DFT results

According to PBEsol ΔSCF on r2SCAN+rVV10 geometries, a surface W atom (bonded to 10 W, and to C of the adsorbate; level with the adsorbate-free surface's top heavy atom) beside the adsorbed product of the step SiMe3* → SiMe2* + Me* (earlier: SiMe3(NMe2) dissociates at its bond to NMe2) on adsorbate-free W(110) (0.88 nm⁻² coverage) (remark: its lab check passed, but had no case like this; the product may have lower forms) has a W 4f7/2 BE (vs. E_F, one-point calibration to experiment) of 31.20 eV and a W 4f7/2 core-level shift with respect to the substrate line of -0.19 eV.